[r2SCAN] abrupt SiO₂/Si(110) interface containing interstitial nickel, impurity sheet density 0.8×10¹⁴ cm⁻² (remark: an idealized interface; this method failed its lab check): impurity energy at the interface relative to the Si interior = -0.11 eV, electron potential energy step due to the dopant, SiO₂ side minus Si side = -0.02 eV
[HSE06] S replacing As at the interface between In₀.₅Al₀.₅As and the In₀.₅Ga₀.₅As(001) substrate, impurity sheet density 1.44×10¹⁴ cm⁻²: segregation energy from bulk In₀.₅Ga₀.₅As = 0.02 eV, segregation energy from bulk In₀.₅Al₀.₅As = -0.04 eV, site-energy difference ΔE (In₀.₅Al₀.₅As interior − In₀.₅Ga₀.₅As interior) = 0.06 eV
[HSE06] H as an interstitial at the interface of TiSi(111) on Si(001), 1.12×10¹⁴ per cm² (remark: an idealized interface; the same calculation in r2SCAN failed its lab check): impurity energy at the interface relative to the Si interior = -2.11 eV, segregation energy from bulk TiSi = -0.53 eV, transfer energy from bulk Si to bulk TiSi = -1.58 eV, electron barrier change due to interface doping, Φ_Bn(doped) − Φ_Bn(clean) = -0.07 eV
[r2SCAN] F_i at the Ge/Si(111) heterointerface, impurity sheet density 1.95×10¹⁴ cm⁻² (remark: another sort of site lies lower): impurity energy at the interface relative to the Si interior = 0.00 eV, impurity energy at the interface relative to the Ge interior = -0.03 eV, partition energy ΔE_part (in Ge relative to in Si) = 0.03 eV
[r2SCAN] Sb replacing As at the interface between In₀.₂₅Ga₀.₇₅As and the GaAs(001) substrate, impurity sheet density 1.56×10¹⁴ cm⁻²: segregation energy from bulk GaAs = 0.00 eV, segregation energy from bulk In₀.₂₅Ga₀.₇₅As = -0.04 eV, site-energy difference ΔE (In₀.₂₅Ga₀.₇₅As interior − GaAs interior) = 0.04 eV, change in band lineup (In₀.₂₅Ga₀.₇₅As minus GaAs) = 0.00 eV
[HSE06] interfacial N occupying As or P lattice sites in the In₀.₅Ga₀.₅P/GaAs(001) heterostructure, impurity sheet density 1.56×10¹⁴ cm⁻²: segregation energy from bulk GaAs = -0.20 eV, segregation energy from bulk In₀.₅Ga₀.₅P = -0.01 eV, site-energy difference ΔE (In₀.₅Ga₀.₅P interior − GaAs interior) = -0.19 eV, change in band lineup (In₀.₅Ga₀.₅P minus GaAs) = 0.01 eV
[r2SCAN] C replacing As at the interface between AlAs and the GaAs(001) substrate, impurity sheet density 1.56×10¹⁴ cm⁻²: segregation energy from bulk GaAs = -0.47 eV, segregation energy from bulk AlAs = -0.14 eV, site-energy difference ΔE (AlAs interior − GaAs interior) = -0.33 eV
[r2SCAN] P in place of Si at the interface of C54-TiSi2(111) on Si(001), 1.12×10¹⁴ per cm² (remark: the reference site may not be converged; an idealized interface; this method failed its lab check): impurity energy at the interface relative to the Si interior = -1.09 eV, difference in dopant formation energy, interface minus bulk C54-TiSi₂ = -0.30 eV, partition energy E_part, TiSi₂ (C54) vs. silicon, positive if the dopant prefers Si = -0.79 eV
[HSE06] substitutional O on the As site at the Pd(001)/GaAs(001) interface, impurity sheet density 1.56×10¹⁴ cm⁻² (remark: an idealized interface; the same calculation in r2SCAN failed its lab check on Si and Ge): segregation energy from bulk GaAs = -1.59 eV
[r2SCAN] Li as an interstitial at the interface of Ge on Si0.25Ge0.75(001), 0.79×10¹⁴ per cm² (remark: the alloy is an ordered stand-in): segregation energy from bulk Si₀.₂₅Ge₀.₇₅ = 0.01 eV, impurity energy at the interface relative to the Ge interior = 0.00 eV
[r2SCAN] Bi in place of Ge or Si at the interface of Ge on Si(110), 0.8×10¹⁴ per cm²: impurity energy at the interface relative to the Si interior = -0.04 eV, impurity energy at the interface relative to the Ge interior = 0.00 eV
[HSE06] substitutional As on the Si site at the TiC(111)/4H-SiC(0001̄) interface, impurity sheet density 3.05×10¹⁴ cm⁻² (remark: a nearly equal site gives another shift; the reference site may not be converged; an idealized interface; the same calculation in r2SCAN failed its lab check on Si and Ge): segregation energy from bulk 4H-SiC = -0.12 eV
[r2SCAN] NiGe(101)/Ge(111) interface with B substituted for Ge, impurity sheet density 0.9×10¹⁴ cm⁻² (remark: an idealized interface; this method failed its lab check): impurity energy at the interface relative to the Ge interior = -0.38 eV, segregation energy from bulk NiGe = -0.56 eV
[r2SCAN] gallium occupying Ge or Si lattice sites at the interface of germanium on (110)-oriented silicon, impurity sheet density 0.8×10¹⁴ cm⁻²: impurity energy at the interface relative to the Si interior = -0.42 eV, impurity energy at the interface relative to the Ge interior = 0.04 eV
[r2SCAN] TaSi₂(101̄0)/Si(001) interface with Ge substituted for Si, impurity sheet density 1.12×10¹⁴ cm⁻² (remark: the contact is strongly strained; an idealized interface; this method failed its lab check): impurity energy at the interface relative to the Si interior = -0.06 eV, segregation energy from bulk TaSi₂ = -0.63 eV, transfer energy from bulk Si to bulk TaSi₂ = 0.57 eV
[HSE06] interfacial Fe occupying Ga or In lattice sites in the In₀.₂₅Ga₀.₇₅N/GaN(0001) heterostructure, impurity sheet density 2.85×10¹⁴ cm⁻² (remark: a nearly equal site gives another shift): segregation energy from bulk GaN = -0.05 eV, segregation energy from bulk In₀.₂₅Ga₀.₇₅N = 0.02 eV, site-energy difference ΔE (In₀.₂₅Ga₀.₇₅N interior − GaN interior) = -0.07 eV, change in band lineup (In₀.₂₅Ga₀.₇₅N minus GaN) = -0.03 eV
[r2SCAN] substitutional Be on the Ga site at the Pt(001)/GaAs(001) interface, impurity sheet density 1.56×10¹⁴ cm⁻² (remark: a nearly equal site gives another shift; the reference site may not be converged; a lone dopant may differ; an idealized interface; this method failed its lab check on Si and Ge): segregation energy from bulk GaAs = -0.45 eV
[r2SCAN] Cl interstitial at the interface between TiC(111) and 4H-SiC(0001̄), impurity sheet density 0.76×10¹⁴ cm⁻² (remark: an idealized interface; this method failed its lab check on Si and Ge): segregation energy from bulk 4H-SiC = -5.12 eV, segregation energy from bulk TiC = 0.41 eV, electron barrier change due to interface doping, Φ_Bn(doped) − Φ_Bn(clean) = 0.12 eV
[r2SCAN] interfacial C occupying As or P lattice sites in the In₀.₅Ga₀.₅As/InP(001) heterostructure, impurity sheet density 0.72×10¹⁴ cm⁻²: segregation energy from bulk InP = -0.24 eV, segregation energy from bulk In₀.₅Ga₀.₅As = 0.07 eV
[r2SCAN] B substituting for Ge at the interface between GaAs and the Ge(001) substrate, impurity sheet density 0.78×10¹⁴ cm⁻²: impurity energy at the interface relative to the Ge interior = -0.08 eV
[r2SCAN] C in place of Si at the interface of Pt2Si(001) on Si(001), 1.69×10¹⁴ per cm² (remark: another sort of site lies lower; the contact is strongly strained; the reference site may not be converged; a lone dopant may differ; an idealized interface; this method failed its lab check): impurity energy at the interface relative to the Si interior = -0.35 eV, segregation energy from bulk Pt₂Si = -3.88 eV, transfer energy from bulk Si to bulk Pt₂Si = 3.53 eV
[HSE06] substitutional B at the SiO₂/Si(110) interface, Si site, graded interface model, impurity sheet density 1.59×10¹⁴ cm⁻² (remark: a nearly equal site gives another shift; this method puts another site lower; an idealized interface; this method failed its lab check): impurity energy at the interface relative to the Si interior = -0.09 eV
[HSE06] Sb in place of Si at the interface of SiO2 on Si(001), graded model, 1.69×10¹⁴ per cm² (remark: a nearly equal site gives another shift; an idealized interface; this method failed its lab check): impurity energy at the interface relative to the Si interior = 0.07 eV
[r2SCAN] interfacial In occupying Al or Ga lattice sites in the Al₀.₂₅Ga₀.₇₅As/GaAs(001) heterostructure, impurity sheet density 1.56×10¹⁴ cm⁻²: segregation energy from bulk GaAs = -0.03 eV, segregation energy from bulk Al₀.₂₅Ga₀.₇₅As = 0.00 eV, site-energy difference ΔE (Al₀.₂₅Ga₀.₇₅As interior − GaAs interior) = -0.03 eV, change in band lineup (Al₀.₂₅Ga₀.₇₅As minus GaAs) = 0.00 eV
[r2SCAN] Sc₃Si₅(112̄0)/Si(001) interface with Sn substituted for Si, impurity sheet density 0.56×10¹⁴ cm⁻² (remark: an idealized interface; this method failed its lab check): impurity energy at the interface relative to the Si interior = -0.59 eV, segregation energy from bulk Sc₃Si₅ = -0.43 eV, electron barrier change due to interface doping, Φ_Bn(doped) − Φ_Bn(clean) = 0.04 eV
[r2SCAN] zinc occupying Ge or Si lattice sites at the interface of germanium on (111)-oriented silicon, impurity sheet density 1.95×10¹⁴ cm⁻²: impurity energy at the interface relative to the Si interior = -0.83 eV, impurity energy at the interface relative to the Ge interior = 0.10 eV, partition energy ΔE_part (in Ge relative to in Si) = -0.93 eV
[r2SCAN] interfacial Mg occupying Ga or In lattice sites in the In₀.₅Ga₀.₅P/GaAs(001) heterostructure, impurity sheet density 1.56×10¹⁴ cm⁻²: segregation energy from bulk GaAs = -0.17 eV, segregation energy from bulk In₀.₅Ga₀.₅P = -0.13 eV, site-energy difference ΔE (In₀.₅Ga₀.₅P interior − GaAs interior) = -0.05 eV
[r2SCAN] NiSi(101)/Si(111) interface with As substituted for Si, impurity sheet density 1.95×10¹⁴ cm⁻² (remark: a lone dopant may differ; an idealized interface; this method failed its lab check): impurity energy at the interface relative to the Si interior = -0.99 eV, segregation energy from bulk NiSi = -1.16 eV, transfer energy from bulk Si to bulk NiSi = 0.17 eV, electron barrier change due to interface doping, Φ_Bn(doped) − Φ_Bn(clean) = 0.06 eV
[r2SCAN] C in place of Si at the interface of NiSi2(111) on Si(111), type A, 0.49×10¹⁴ per cm² (remark: another sort of site lies lower; an idealized interface; this method failed its lab check): impurity energy at the interface relative to the Si interior = -0.09 eV, segregation energy from bulk NiSi₂ = -2.49 eV, electron barrier change due to interface doping, Φ_Bn(doped) − Φ_Bn(clean) = 0.01 eV
[r2SCAN] Si in place of Ge at the interface of GaAs on Ge(110), 0.73×10¹⁴ per cm²: impurity energy at the interface relative to the Ge interior = -0.04 eV, band offset shift (GaAs − Ge) = -0.01 eV
[HSE06] Ti₅Si₃(0001)/Si(111) interface with S substituted for Si, impurity sheet density 1.95×10¹⁴ cm⁻² (remark: another sort of site lies lower; the contact is strongly strained; a lone dopant may differ; an idealized interface; the same calculation in r2SCAN failed its lab check): segregation energy from bulk Ti₅Si₃ = -1.57 eV
[r2SCAN] S substituting for Ge or Si at the Si/Si₀.₇₅Ge₀.₂₅(001) interface, impurity sheet density 0.83×10¹⁴ cm⁻² (remark: the alloy is an ordered stand-in): segregation energy from bulk Si₀.₇₅Ge₀.₂₅ = 0.02 eV, impurity energy at the interface relative to the Si interior = -0.06 eV